DFT results

Calculations on a sheet of Sb4Ga2Se6Te3 (+1% biaxial strain in its plane) with PBE+D3 yield a calculated energy gap of 0.28 eV.
Calculations on Cs2CuF6Sb [P4/mmm, #123] with PBE0 yield a calculated energy gap of 2.31 eV.
Calculations on an isolated sheet of InSbSe2Te with PBE0@PBE yield a calculated energy gap of 1.66 eV.
Calculations on CMoN2Ta2 [Amm2, #38] (+3.6% [001]/[100] shear strain) with r²SCAN yield a calculated energy gap of 0.00 eV.